At the DFT-r2SCAN level, an O atom (bonded to 3 In; 3.49 Å from the defect) at an O vacancy (charge 0; the missing O was bonded to 2 In and 2 Ga; nearest metals Ga at 1.7 Å, In at 1.8 Å, In at 2.4 Å, Ga at 2.5 Å and In at 3.3 Å) in reduced-density amorphous InGaZnO4 (ρ = 5.53 g cm⁻³) (remark: not checked against measurements; a learned potential made the glass; with the core hole its sign may differ) shows an initial-state O 1s core-level binding energy shift relative to the O average in the defect-free film of -0.33 eV and an initial-state O 1s core-level binding energy shift relative to the same atom in the defect-free structure of -0.22 eV.